{"compound": "CuGe2As3", "space_group": "#9", "method": "r2SCAN meta-GGA", "bulk modulus [GPa]": 72}